| Crystal | Space group | Theory | Calculated bandgap energy [eV] | measured |
|---|---|---|---|---|
| orthorhombic yttrium tantalate | Cmmm | DFT-PBEsol | 2.45 | YTaO4 (phase not stated): optical gap 5.1 eV (undoped, absorption and luminescence spectra) |